{"compound": "CuMn2Fe3(PO4)6", "space_group": "P1", "method": "r2SCAN+U", "formation energy from the elements [eV per atom]": -2.09}
{"compound": "NaFeNbS3", "space_group": "P21/m", "method": "r2SCAN meta-GGA", "EFG Vzz (Nb) [×10²¹ V/m²]": -1.99, "asymmetry parameter of the electric field gradient at Nb": 0.19, "unsigned quadrupole coupling constant (QCC) of Nb [MHz]": 15.4, "highest Nb NQR frequency [MHz]": 2.56}
{"compound": "SrFeF4", "space_group": "C2/c", "method": "HSE06 hybrid DFT", "magnitude of the largest Fe magnetic moment within atomic spheres [μ_B]": 3.45}
{"compound": "Ga₂KPb₂Rb", "space_group": "P4mm", "method": "r2SCAN meta-GGA", "formation energy from the elements [eV per atom]": -0.21}
{"compound": "RbIO2Cl2", "space_group": "Cmcm", "method": "r2SCAN+rVV10", "electron mass parallel to the a-axis [m₀]": 1.0, "me* along c [m₀]": 3.3, "effective electron mass in the b direction [m₀]": 19}
{"compound": "C₁₃H₁₁N₃O", "space_group": "P-1", "method": "r2SCAN+rVV10", "me* [m₀]": 4.60}
{"compound": "YRu6As4", "space_group": "P-6m2", "method": "r2SCAN meta-GGA", "formation energy from the elements [eV per atom]": -0.50}
{"compound": "bismuth oxysulfide", "space_group": "P-3m1", "method": "r2SCAN meta-GGA", "bulk modulus B [GPa]": 106}
{"compound": "AsCu₅Pd₄", "space_group": "C2/m", "method": "r2SCAN meta-GGA", "optical dielectric constant (real part, 633 nm)": -9.0, "imaginary part of the dielectric constant at a wavelength of 633 nm": 18}
{"compound": "Rb3HgNi2F9", "space_group": "P-3m1", "method": "r2SCAN+U shifted to the HSE06 gap", "threshold energy for direct absorption of 1 per micrometer [eV]": 4.75, "calculated absorption onset energy minus bandgap [eV]": 0.23, "threshold energy for direct absorption of 10 per micrometer [eV]": 5.25, "α_direct at λ = 589 nm [per μm]": 0.00, "ideal solar conversion efficiency of a 0.5 micron thick PV cell without phonon-assisted absorption [%]": 0.0}
{"compound": "Fe2Si", "space_group": "Cmcm", "method": "r2SCAN meta-GGA", "average QTAIM atomic volume of Fe [Å3]": 10.8, "average QTAIM atomic volume of Si [Å3]": 12.6}
{"compound": "RuSi₂Y₂", "space_group": "P4/mbm", "method": "r2SCAN meta-GGA", "formation energy from the elements [eV per atom]": -0.81}
{"compound": "Al₅Ca₂", "space_group": "C2/m", "method": "r2SCAN meta-GGA", "bulk modulus B [GPa]": 56}
{"compound": "CaMn6Ge6", "space_group": "Immm", "method": "r2SCAN meta-GGA", "atomic volume [A^3/atom]": 15.8}
{"compound": "Co₂K₅O₄", "space_group": "P-1", "method": "r2SCAN meta-GGA", "paramagnetic Curie temperature θp [K]": -356}
{"compound": "B₂MnV₂", "space_group": "Immm", "method": "r2SCAN meta-GGA", "largest spin magnetic moment in an atom-centered sphere [μ_B]": 1.79}
{"compound": "Cu₄GaPt₅", "space_group": "P4/mmm", "method": "r2SCAN meta-GGA", "interband ε2 at 0.5 eV": 58, "interband ε2 at 0.75 eV": 39, "interband ε2 at 1 eV": 30, "interband ε2 at 1.25 eV": 22, "interband ε2 at 1.5 eV": 20, "interband ε2 at 2 eV": 16}
{"compound": "MgAl2Si6O16", "space_group": "P1", "method": "r2SCAN meta-GGA", "formation energy relative to the convex hull [meV atom⁻¹]": 70, "crystal binding energy relative to isolated atoms [eV per atom]": 6.31, "mass density [g cm⁻³]": 2.44}
{"compound": "CoGaIrZr", "space_group": "F-43m", "method": "r2SCAN + spin-orbit coupling", "magnetocrystalline anisotropy K [MJ/m³]": -2.62, "magneto-crystalline anisotropy energy E_MCA [meV per magnetic atom]": -0.99}
{"compound": "C₂MnO₆Sr", "space_group": "R-3", "method": "r2SCAN+U", "unsigned quadrupole coupling constant (QCC) of O [MHz]": 7.61, "highest O NQR frequency [MHz]": 2.02}
{"compound": "Al₂Fe₅V", "space_group": "I4/mmm", "method": "r2SCAN meta-GGA", "R at λ = 450 nm [%]": 58, "R at λ = 550 nm [%]": 55, "R at λ = 633 nm [%]": 52, "R at λ = 650 nm [%]": 52}
{"compound": "C₁₉H₂₄Cl₂N₂O₉", "space_group": "P1", "method": "HSE06 hybrid DFT", "calculated Eg [eV]": 3.76}
{"compound": "C₃₀H₄₆", "space_group": "P-1", "method": "r2SCAN+rVV10 shifted to the HSE06 gap", "threshold energy for direct absorption of 1 per micrometer [eV]": 5.36, "calculated absorption onset energy minus bandgap [eV]": 0.10, "threshold energy for direct absorption of 10 per micrometer [eV]": 5.36, "α_direct at λ = 589 nm [per μm]": 0.00, "ideal solar conversion efficiency of a 0.5 micron thick PV cell without phonon-assisted absorption [%]": 0.0}
{"compound": "Ni₂O₈Te₃", "space_group": "C2/c", "method": "r2SCAN+U", "Bader partial charge averaged over Ni sites [e]": 1.38, "Bader partial charge averaged over Te sites [e]": 2.36, "Bader partial charge averaged over O sites [e]": -1.23}
{"compound": "Ni₄P₄Sc₃", "space_group": "Immm", "method": "r2SCAN meta-GGA", "formation energy from the elements [eV per atom]": -1.17}
{"compound": "Fe₄Hf₅Mo", "space_group": "P4/mmm", "method": "r2SCAN meta-GGA", "total magnetic moment per atom [Bohr magnetons per atom]": 0.00}
{"compound": "aluminum antimonide", "method": "HSE06 hybrid DFT", "calculated Eg [eV]": 1.76, "measured": "band gap 1.63 eV (300 K)"}
{"compound": "B₂C₅Dy₅", "space_group": "P4/ncc", "method": "r2SCAN meta-GGA", "number of electrons in occupied 5d states per Dy atom": 1.9, "number of electrons in occupied 2p states per B atom": 2.3, "number of electrons in occupied 2p states per C atom": 3.4, "band center ε_2p − EF of occupied C states [eV]": -3.02}
{"compound": "Li₄O₆TaY", "space_group": "C2", "method": "r2SCAN meta-GGA", "me* [m₀]": 1.50}
{"compound": "AuBe₅", "space_group": "F-43m", "method": "r2SCAN meta-GGA", "R at λ = 450 nm [%]": 42, "R at λ = 550 nm [%]": 38, "R at λ = 633 nm [%]": 34, "R at λ = 650 nm [%]": 34}
{"compound": "BaMnSnSe4", "space_group": "Fdd2", "method": "r2SCAN+rVV10", "total magnetic moment per atom [Bohr magnetons per atom]": 0.00}
{"compound": "Cu₇Si₂", "space_group": "P-3m1", "method": "r2SCAN meta-GGA", "optical dielectric constant (real part, 633 nm)": -2.1, "imaginary part of the dielectric constant at a wavelength of 633 nm": 6.5}